Calculated properties

| crystal | system | method | remark | log10 of the gas pressure in bar (25 °C) | log10 of the gas pressure in bar (100 °C) | log10 of the gas pressure in bar (400 °C) |
|---|---|---|---|---|---|---|
| an extra N atom in amorphous Ta4N | mean over cells, most stable site half filled in equilibrium with ideal N2 gas | r2SCAN | not checked against measurements; a learned potential made the glass | -87.1 | -67.8 | -33.6 |